We ran r²SCAN on zinc-blende AlN and found that its calculated band gap is 3.93 eV. In experiments on it, the band gap is 5.4 eV (zincblende, indirect).

When Ca$_2$P$_2$Se$_6$ (P2$_1$/c) is calculated with HSE, the calculated band gap is 3.19 eV.